We ran BEEF-vdW on Mo substituting for Ga in SC16 GaAs (Pa-3) (1 in 16) (remark: doubtful: it includes the strain energy of another functional's geometry) and found that its energy of substitution is 2.14 eV.